DFT results

[B3LYP-D4/C-PCM with no outer waters] [IrCl4(H2O)2] dissolved in water, doublet state, octahedral geometry: shortest bond length from Ir to Cl = 2.299 Å, longest bond length from Ir to Cl = 2.321 Å, bond length from Ir to water = 2.132 Å